{"compound": "monoclinic Y4In5Se3", "space_group": "#12", "method": "r²SCAN", "mean separation ⟨d⟩ between indium and its 6 closest neighbors [Å]": 3.179, "mean separation ⟨d⟩ between yttrium and its 6 closest neighbors [Å]": 3.074}
{"compound": "FeAuSb4", "space_group": "P21/c", "system": "Pd substituting for Au, 1 in 4", "method": "OFR2", "remark": "doubtful: it includes the strain energy of another functional's geometry", "substitution energy E_sub [eV]": -0.54}